Computed values

crystal	symmetry	system	method	result
Ta<sub>2</sub>TiW<sub>3</sub>	P4/mmm, #123	-	DFT-r2SCAN	ΔE<sub>f</sub> -0.01 eV/atom
L12 Ir<sub>3</sub>Ti	Pm-3m, #221	-1% (111) biaxial strain	MACE-MPA-0 (machine-learned potential)	lowest zone-center optical phonon frequency (negative if imaginary) 125.7 cm⁻¹
AsGa<sub>2</sub>InN<sub>2</sub>	Imm2, #44	+0.75% (001) biaxial strain	DFT-HSE06	computed E<sub>gap</sub> 0.00 eV
chalcopyrite BCuSe<sub>2</sub>	I-42d, #122	+1.5% (001) biaxial strain	DFT-PBEsol	volume 16.8 Å³ per atom
Ga2Al3N5	R3m	-	SG4	lowest zone-center optical phonon frequency (negative if imaginary) 103.1 cm⁻¹
AlGaSe5	I-4	-	SevenNet-0 (machine-learned potential)	Hill shear modulus 13.34 GPa; VRH-averaged elastic modulus E 32.02 GPa; highest Γ-point phonon frequency of the simulation cell 342.2 cm⁻¹; Ga<sub>2</sub>Se<sub>5</sub>–Al<sub>2</sub>Se<sub>5</sub> mixing energy (I4/m endmembers as reference) 0.449 meV atom⁻¹; Voigt-Reuss-Hill Poisson ratio ν<sub>VRH</sub> 0.200; polycrystalline longitudinal sound velocity 2.847 km s⁻¹
BiO<sub>6</sub>PbPt	P312, #149	-	BLYP	volume 15.8 Å³ per atom
FeRh<sub>2</sub>Zr<sub>3</sub>	P4/mmm, #123	-	DFT-PBEsol	volume 16.6 Å³ per atom
PdV	Pm-3m, #221	-	DFT-r2SCAN	D(E) averaged from about 0.2 eV below to about 0.2 eV above E<sub>F</sub> 1.135 states/eV per atom; largest local magnetic moment (spin contribution) 2.222 μ_B
RbTlSe	R3m	-	DFT-PBEsol	ε<sub>s</sub> 9.8
D022 Pd<sub>3</sub>V	I4/mmm, #139	under +4.5% shear between [100] and [001]	r2SCAN+rVV10	net magnetization 0.31 μB per atom
NbTaRuC	P-6m2	-	HSEsol	D(E) averaged from about 0.2 eV below to about 0.2 eV above E<sub>F</sub> 0.472 states/eV per atom